1. 3C-SiC (F-43m), Au atom occupying a Si lattice site (Au_Si), 3C polytype, charge -1, spin 1, about C3v symmetry, nucleus: C with 3 Si at 1.83 to 1.85 Å and 1 Au at 2.14 Å, 2.14 Å from the atom with the most spin, mean of 3 alike: HSE06 hybrid DFT (remark: the ground state is unsure) principal ¹³C hyperfine value (smallest in size) 3.12 MHz, principal ¹³C hyperfine value (middle in size) 5.95 MHz, principal ¹³C hyperfine value (largest in size) 48.0 MHz, core-polarization part of the isotropic ¹³C hyperfine coupling -18.2 MHz